First-principles data

DFT-LDA predicts that Os₄Hg₃Si₃ [C2/m, #12] has a computed E_gap of 0.0 eV.